GGA-PBEsol run on Cu in Fm-3m, #225, atomic oxygen adsorbed on the (111) surface, vicinal (332) face without reconstruction, 11.7 Å terraces separated by close-packed B ledges (triangular microfacets), one O per 7.6 Å of ledge, occupying an fcc hollow at the centre of the terrace and bonding to 3 terrace Cu (remark: converged only to about 0.04 eV) finished: change in the work function from the clean surface's = 0.23 eV